First-principles data

AgAsCO (P21/m) by LDA => electron effective mass m* 0.46 m₀
Cs₂NaLuI₆ (Fm-3m) by N12 (remark: doubtful) => electron effective mass m* 1.01 m₀
Fr₂NaTlF₆ (Fm-3m) by r2SCAN => electron effective mass m* 0.67 m₀
Cs₂SnCl₄I₂ (I4/mmm) by PBEsol+D3(BJ)-ATM => electron effective mass m* 0.32 m₀
Cs₂NaNbSe₄ (I-42m) by HISS => electron effective mass m* 0.76 m₀
K₆AgAuO₂ (P-6m2) by LAK => electron effective mass m* 0.75 m₀
Rb₂Ra₂S₃ (C2/m) by PBEsol => electron effective mass m* 0.37 m₀
AgCuHgGeSe₄ (I-4) by HSE06 => electron effective mass m* 0.05 m₀
NaAlPoTe (Ima2) by SCAN+rVV10 => electron effective mass m* 0.27 m₀
KLaPo₂ (P6₃/mmc) by PBEsol+SOC => electron effective mass m* 0.50 m₀
Mg₄HgZnTe₆ (P3m1) by optB88-vdW => electron effective mass m* 0.09 m₀
AcLuS₃ (Cmcm) by HISS => electron effective mass m* 0.46 m₀
LuH₂Cl (R-3m) by optPBE-vdW => electron effective mass m* 0.76 m₀
Sn₅SSeTe₃ (Cm) by r2SCAN (remark: doubtful: the gap is so narrow that the bands may be inverted) => electron effective mass m* 0.13 m₀
GeHfO₄ (Cmmm) by PBEsol => electron effective mass m* 0.34 m₀
BeHg2Te3 (Cmc21) by HISS => electron effective mass m* 0.10 m₀
Be₃Mg₃S₅Te (P3m1) by SCAN+rVV10 => electron effective mass m* 0.60 m₀
Be2MgCdSe4 (I-4) by LDA => electron effective mass m* 0.20 m₀
LuGa₄AlP₆ (P3m1) by r2SCAN+SOC => electron effective mass m* 0.93 m₀
RbNaCdO₂ (C2/m) by r2SCAN => electron effective mass m* 0.31 m₀
In₄AlSb₅ (I-4m2) by LAK => electron effective mass m* 0.04 m₀
Na₂InAsI₆ (R3) by r2SCAN (remark: doubtful) => electron effective mass m* 0.47 m₀
Cs₂SrMgBi₂ (P-4m2) by r2SCAN => electron effective mass m* 0.14 m₀
Li₄S₃OH₄ (Pm) by r2SCAN => electron effective mass m* 0.88 m₀